Computed values

MACE-MPA-0 (machine-learned potential) predicts that SrAgSb (space group P-6m2) (remark: without LO-TO splitting) has a highest optical phonon frequency at Γ of 142 cm⁻¹.
DFT (LDA) gives orthorhombic Al2B3N4P (space group Imm2) a computed minimum direct band gap of 0.827 eV.
AM05 predicts that orthorhombic Cr3W2Si (space group Amm2) has a DOS within ~0.2 eV of EF of 0.684 states/eV per atom.
PET-MAD-S 1.6 (machine-learned potential) predicts that trigonal CV2 (space group P-3m1) (-2.4% uniaxial strain along [11-20]) has a lowest optical phonon frequency at Γ (imaginary shown as negative) of 232.0 cm⁻¹.